DFT results

SrPbO2 (space group P-3m1) by MACE-MPA-0 (machine-learned potential) (remark: without LO-TO splitting) => highest zone-center phonon 432 cm⁻¹
Ca2MgAg4In3 (space group P-4m2) by HSEsol (remark: without LO-TO splitting) => highest zone-center phonon 228 cm⁻¹
PdNi2InSb (space group P3m1) by GGA-PBEsol (remark: without LO-TO splitting) => highest zone-center phonon 275 cm⁻¹
C22H24Se4 (space group P-1) by rVV10 (remark: doubtful: the cell isn't fully relaxed; without LO-TO splitting) => highest zone-center phonon 3117 cm⁻¹
TaNbNi4 (space group P-3m1) by PET-OMat-S (machine-learned potential) (remark: without LO-TO splitting) => highest zone-center phonon 380 cm⁻¹
HfZr3Sb2As2 (space group P3m1) by SevenNet-0 (machine-learned potential) (remark: without LO-TO splitting) => highest zone-center phonon 192 cm⁻¹
hanawaltite (Hg7O3Cl2), -2% biaxial strain parallel to (001) by HSE06 hybrid DFT (remark: without LO-TO splitting) => highest zone-center phonon 585 cm⁻¹
VCr7 (space group I4/mmm) by HSE06 hybrid DFT (remark: without LO-TO splitting) => highest zone-center phonon 386 cm⁻¹